intact Si–O bond near the amorphous Al$_{2}$O$_{3}$/amorphous SiO$_{2}$ interface, 0.4 Å into the amorphous Al2O3 from interface 1, total charge 0, reaction: Si-O + H2 → Si-H + H-O
functional: RPBE
remark: one path at one site in one model; more than one step, with one saddle converged; not checked against measurements
energy of the transition state with respect to the neutral site plus free H$_{2}$: 3.10 eV

missing O atom near the SiO$_{2}$-on-4H-SiC interface on the polar faces (model 3), 0.7 Å into the amorphous SiO2 from interface 1, the Si face, (0001), of 4H-SiC against SiO2, total charge 0, reaction: among the atoms of Si-Si + H2, a step that breaks H-H and forms Si-H and Si-H
functional: r2SCAN+rVV10
remark: one path at one site in one model; a more direct path may be much lower; not checked against measurements
energy of the transition state with respect to the neutral site plus free H$_{2}$: 1.13 eV